DFT results

Crystal, Case, Method, Remark, Result
"NO adsorbed on hydroxylated bixbyite Y2O3(111), with 3.1 bridging OH per nm²", "coverage 0.52 per nm², intact", ωB97M-V//r2SCAN+rVV10, not checked against measurements, adsorption energy E_ads (negative = exothermic) -0.30 eV
attack by the O atom of aqueous NH2OH on Ta2O5 (modeled by the TaO(OH)2-OTaO(OH)2 cluster) with rupture of the Ta–O bond, "microsolvated by 3 extra waters, 1 mol/L etchant, metal binds the entering ligand first", r2SCAN-D4/SMD//B3LYP-D4, "this method missed its lab check; includes the metal's uptake of water; the metal may hold too few waters; forms with a further bridge, which can be much lower, were left out", "G_rel of the reactant complex (RC) at 25 °C, with the infinitely separated reactants set to zero -64.6 kJ/mol; ΔG at 25 °C from the separated reactants to the first transition state (Ta–O bond formation with hydrogen transfer) -50.3 kJ/mol; relative free energy ΔG of IM1 at 25 °C (bond still intact, new ligand other than water at the metal centre, separated reactants taken as zero) -86.2 kJ/mol; Gibbs free energy of the second transition state (H transfer) relative to the separated reactants at 25 °C -72.2 kJ/mol; Gibbs free energy change at 25 °C from the separated reactants to the second intermediate, with the bond intact and a new non-water ligand on the metal center -63.0 kJ/mol; relative Gibbs energy of TS3 (Ta-O scission, 25 °C, separated reactants = 0) -34.2 kJ/mol"
"Mg/Hf co-doped zinc-blende AlN (8.33% Mg and 8.33% Hf, as fractions of cation sites)", "unstressed, disorder represented by a single Al40Mg4Hf4N48 quasirandom cell", DFT-PBEsol, not checked against measurements, lattice parameter a 4.448 Å
low-density amorphous InGaZnO4 (5.24 g/cm³), "Zn atom (bonded to 4 O; 2.57 Å from the defect) at interstitial H (charge +1; as a hydroxyl; nearest metals Zn at 2.6 Å, Zn at 2.6 Å, In at 2.8 Å, In at 2.9 Å and Ga at 3.2 Å)", DFT-r2SCAN, such values missed their lab check; a learned potential made the glass, ⁶⁷Zn quadrupolar coupling constant C_Q 18.1 MHz; η (EFG) 0.72
epitaxial Pd strained to the in-plane lattice of Nb(110), -, r2SCAN+rVV10, this method missed its lab check on wetting; this method wrongly makes the bulk metal magnetic, incremental formation energy per atom of layer 1 vs. unstrained bulk metal (negative values indicate wetting) -0.92 eV; differential formation energy per atom of monolayer 2 (reference: unstrained bulk metal) 0.32 eV; differential formation energy per atom of monolayer 3 (reference: unstrained bulk metal) 0.17 eV; first-monolayer wetting energy per unit area relative to the bulk metal (negative = wetting) -1.93 J/m²
H–Si(110) (every top-layer Si singly H-terminated), "reaction Si-H* + SiH3Cl → Si-Cl* + SiH4, 1.25 nm² supercell", rev-vdW-DF2//r2SCAN+rVV10, not checked against measurements, "reaction energy from the separated reactants to the adsorbed products -0.21 eV; reaction energy between isolated reactants and isolated products -0.08 eV; byproduct desorption energy, E_des 0.12 eV"
the gas-phase reaction BH2(NEt2) → BH3 + EtN=CHMe, -, ωB97M-V//PBE0-D3(BJ), not checked against measurements, "molar enthalpy of reaction, Δ_rH_m, at 298 K 236.6 kJ/mol; ΔG_rxn at 298 K and 1 bar 188 kJ/mol; ΔG_rxn at 500 K and 1 bar 153 kJ/mol; ΔG_rxn at 700 K and 1 bar 119 kJ/mol"
Ta(NtBu)(NEt2)3 adsorbed on bare Mo(110), "coverage 0.65 × 10¹⁴ cm⁻², molecular state", vdW-DF2, -, minimum Ta-Mo distance between adsorbate Ta and surface Mo 2.80 Å
polar orthorhombic HfO2 with Ti substituting for 12.5% of the cations, "Hf28Ti4O64 SQS (one configuration), (001) film, in-plane strain -2% biaxial, single domain, long axis labelled 1, polarization axis labelled 3 with its sense taken from the fluorite parent", r2SCAN+rVV10, not checked against measurements, "d33,f along the film normal -1.67 pm/V"
single gas-phase pair of neutral Ti and W atoms, "lowest electronic state found, relative to the separated-atom limit", scalar-relativistic ωB97M-V, not checked against measurements, pair potential V(r) at r = 0.7 Å 640.9 eV; pair potential V(r) at r = 0.8 Å 366.6 eV; pair potential V(r) at r = 0.9 Å 213.0 eV
Ga-doped wurtzite Al0.67Sc0.33N with Ga on 16.7% of cation sites, "film orientation (0001), -2% biaxial strain, Al24Sc16Ga8N48 simulation cell, one quasi-random structure", r2SCAN+rVV10, this method missed its lab check, high-frequency relative permittivity ε∞ perpendicular to c 5.13; ion-clamped dielectric constant parallel to c 5.34
gas-phase dissociation ZnEt(SMe)⁻ → ZnEt + SMe⁻, -, ωB97M-V//ωB97X-D3(BJ), not checked against measurements, 0 K dissociation energy 1.54 eV
In2O3 with an amorphous structure, "In atom (bonded to 7 O; 3.45 Å from the defect) at an O vacancy holding two H (charge +2; as one H on metal and a hydroxyl; the missing O was bonded to 4 In; nearest metals In at 2.1 Å, In at 2.5 Å, In at 2.8 Å, In at 2.9 Å and In at 3.5 Å)", DFT-r2SCAN, "such values missed their lab check, which had only other elements; a learned potential made the glass", ¹¹⁵In quadrupole coupling C_Q (eQV_zz/h) 102 MHz; η (EFG) 0.71
RuO4 adsorbed on bare InP(110), "coverage 0.68 per nm², intact", r2SCAN+rVV10, "partly dissociated, with a bond stretched by over 18%; at best metastable, as a reacted form is lower in r2SCAN+rVV10", sum of the net atomic Bader charges over the adsorbate -2.94 e; adsorption-induced vacuum level shift 0.41 eV
the reaction Ru(PF3)2* → Ru(PF3)* + PF3* on Al-terminated RuAl(100), -, harmonic transition-state theory on RPBE//rev-vdW-DF2, an adsorbate has partly split, "log10(k_rev/s⁻¹) at 300 °C, per site at unit coverages 0.3"
palladium cluster (n = 2) on a bare TiN(100) substrate, "most favorable adsorption geometry found, cluster unreacted with the surface", r2SCAN+rVV10, this method missed its lab check, "per-atom atomization energy of the supported cluster, to free atoms and the bare surface 3.16 eV"
B4 ZnO with 4.17% S occupancy of the anion site, "relaxed lattice, Zn48O46S2 simulation cell", DFT-HSE06, the same calculation in r2SCAN+rVV10 missed its lab check, high-frequency relative permittivity ε∞ perpendicular to c 3.82; ion-clamped dielectric constant parallel to c 3.91
GaSb-I, "P_Ga defect, uncharged defects, concentration 1×10^20 cm^-3", PBEsol (partly with r2SCAN force constants) + T-matrix and Boltzmann transport, "the same calculation in r2SCAN missed its lab check; rough, as its electronic state depends on the k-points; the host's gap nearly or wholly closes in this functional; the force constants are rough", suppression of the phonon thermal conductivity at 300 K 63 %; defect-induced thermal resistivity at 300 K 57 m K/kW
bare tungsten(110), "inhibitor layer of methanesulfonic acid (bound by MeSO3H → CH3SO3* + ½ H2), 1.48 nm² supercell", rev-vdW-DF2//r2SCAN+rVV10, r2SCAN+rVV10 missed its lab check on layers' densities and losses, saturation coverage θ_sat (filled until no sites remain or further molecules gain over 2.0 eV less than the first) 5.4 molecules per nm²
"gaseous N,N'-diisopropylacetamidine (HiPr-amd)", "C atom (bonded to 3 H and C; C-C 1.51 Å), isolated molecule", r2SCAN on r2SCAN+rVV10 geometries, -, "ground-state partial charge on C from Bader analysis -0.04 e; Bader charge on core-ionised C, counting the hole's positive charge -1.12 e"
4H-SiC, "Mg_Si defect, 4H polytype, charge 0, spin 1, on the quasi-cubic site of Si, about Cs symmetry, nucleus: C with 4 Si at 1.88 to 1.90 Å, 2.89 Å from the atom with the most spin, mean of 2 alike", DFT-HSE06, -, smallest-magnitude principal component of the carbon-13 HFC tensor 3.97 MHz; intermediate-magnitude principal value of the ¹³C hyperfine tensor 4.07 MHz; largest-magnitude principal value of the ¹³C hyperfine tensor 13.6 MHz; core-polarization contribution to the ¹³C isotropic hyperfine coupling constant -3.41 MHz
amorphous In-Zn-O with In:Zn = 1:3, "O atom (of a hydroxyl; neighbours Zn at 2.03 Å (which has 4 O), Zn at 2.04 Å (4 O), Zn at 2.09 Å (4 O); H at 1.003 Å; 1.0 Å from the defect) at interstitial H (charge +1; as a hydroxyl; nearest metals Zn at 2.3 Å, Zn at 2.4 Å, Zn at 2.4 Å, Zn at 2.6 Å and Zn at 2.6 Å)", HSE06 on r2SCAN geometries, such values missed their lab check; a learned potential made the glass, C_Q(¹⁷O) -3.81 MHz; η (EFG) 0.41
adsorbate-free α-Al2O3(0001), "band of the C-H stretch of CH3 bonded to N (the 3rd highest in wavenumber of 3 such; 2 modes per cell) at the reacting site after the step SiMe3(NMe2) → SiMe3* + NMe2*, cell area 1.4 nm²", DFT-PBEsol, the product may have lower forms, mean bond length ⟨r⟩ of the stretching bonds 1.118 Å
reaction PdOCl(g) + e⁻ → PdO⁻(g) + Cl(g), -, r2SCAN-D4//ωB97X-D3(BJ), not checked against measurements, reaction threshold energy from thermochemistry at 0 K 1.70 eV
beta-Ga2O3, "N_O defect, O_3c site (two Ga_tet neighbors), charge 0, 1 unpaired spin, 1E20 defects/cc", PBEsol (partly with r2SCAN force constants) + T-matrix and Boltzmann transport, the same calculation in r2SCAN missed its lab check; leaves out scattering by the defect's spin or reorientation; the longest shear waves are probably too slow, average inverse phonon lifetime due to defects at 1 THz 0.042 ns⁻¹
an O vacancy in amorphous In-Zn oxide (In:Zn = 1:5), "mean over 4 sites with 2 In + 2 Zn around the O site, Fermi level at the conduction band minimum, against ½O2", DFT-HSE06, "a learned potential made the glass; not checked against measurements; some of its traps are shallow in r2SCAN, and may ionise in a larger cell", formation energy in charge state 0 3.34 eV
single gas-phase pair of neutral N and Au atoms, "energy: CM frame, scattering: classical, potential: repulsive part, state: lowest found", scalar-relativistic PBE0, not checked against measurements, transport cross section at 100 eV 2.83 Å²; transport cross section at 300 eV 1.74 Å²; transport cross section at 1000 eV 0.909 Å²; transport cross section at 3000 eV 0.434 Å²
wurtzite GaN with a pair of Sc atoms on Ga sites at the 180° domain wall on (21-30), "stepped IDB* (a kink each 2½ cells), propagating through movement of those kinks, net defect charge 0, defect coordinates (0.333, 0.667, 0) and (-0.333, 0.333, -0.5) referred to the cell of the nonpolar parent phase, one defect in each 87 Å² of wall", HSE06 on r2SCAN+rVV10 geometries, not checked against measurements, "overall DW propagation barrier across the defect site (easier direction) 1.384 eV; overall migration barrier of the domain wall past the defect in the harder direction 1.389 eV; DW migration barrier, defect-free, same wall area 1.137 eV"
S-decorated Σ11 (113)[1-10] STGB of FCC Cu, "substitutional (Cu replaced), solute loading 1.18 atoms per nm²", r2SCAN + Landauer transport, this method missed its lab check on pure metals' clean boundaries; may not be converged, ΔRA relative to the clean boundary 0.179 fΩ m²; resistance-area product 0.244 fΩ m²; average electron reflection coefficient 21.7 %; Landauer–Büttiker conductance per unit area 0.8890 ×10¹⁵ S/m²
(111) surface of germanium with every outermost atom terminated by a single hydrogen atom, "etch step (*Ge)3GeH + HBr(g) → (*Ge)2GeHBr + *GeH (HBr breaking the Ge-Ge back bond), 1.25 nm² surface cell", HSE06-D3(BJ)//r2SCAN+rVV10, r2SCAN+rVV10 missed its lab check on barriers, "forward barrier from the adsorbed state 1.67 eV; transition-state energy minus the sum of the isolated reactant energies 1.46 eV; backward activation energy Ea,b 1.29 eV; overall activation energy (maximum energy increase from any state to any subsequent state) 1.67 eV"
the gas-phase dissociative electron attachment e⁻ + SnCl2(OEt) → SnCl(OEt) + Cl⁻, -, B2GP-PLYP-D3(BJ)//ωB97X-D3(BJ), not checked against measurements, reaction threshold energy from thermochemistry at 0 K -1.81 eV
gas-phase reaction Al(CH3CH(CH3)O)(N(CH3)2)2 → Al(CH3CH(CH2)O)(N(CH3)2) + HN(CH3)2, -, ωB97M-V//PBE0-D3(BJ) in PySCF, this method missed its lab check on main-group barriers; the saddle lies below the separated products, single-step activation enthalpy at 298 K 162.8 kJ/mol